Fe3MnSc2 (12-32) in R-3m, #166 by r²SCAN → E_surf 2.00 J/m^2
TiBa3O5 (101) in I4/mcm, #140 by r²SCAN → E_surf 0.65 J/m^2
Zr4HfO (110) in C2/c, #15 by r²SCAN+rVV10 → E_surf 2.23 J/m^2
Fe5Sr5O14 (001) in Pmmm, #47 by r²SCAN → E_surf 1.17 J/m^2